Calculated properties

HfPd$_{8}$Sb$_{2}$ (space group Immm, #71) by r²SCAN => states at Fermi level with spin-orbit coupling 0.33 per eV per atom
Y$_{2}$Au$_{3}$In$_{5}$ (space group Cmc2$_{1}$, #36) by r²SCAN => states at Fermi level with spin-orbit coupling 0.28 per eV per atom
EuIr2 (space group Fd-3m) by r²SCAN => states at Fermi level with spin-orbit coupling 1.54 per eV per atom
Ta$_{3}$VMoSe$_{10}$ (space group R3m, #160) by r2SCAN+rVV10 => states at Fermi level with spin-orbit coupling 0.48 per eV per atom
W$_{5}$Cr (space group Cmmm, #65) by r²SCAN => states at Fermi level with spin-orbit coupling 0.44 per eV per atom, cohesive energy with spin-orbit coupling 6.82 eV/atom
CaNi$_{5}$Sn (space group Pnma, #62) by r²SCAN => states at Fermi level with spin-orbit coupling 0.82 per eV per atom
CaSn2Sb (space group P4/mmm) by r2SCAN+rVV10 => states at Fermi level with spin-orbit coupling 0.50 per eV per atom
Ta$_{2}$MoTe$_{2}$S$_{4}$ (space group P3m1, #156) by r2SCAN+rVV10 => states at Fermi level with spin-orbit coupling 0.57 per eV per atom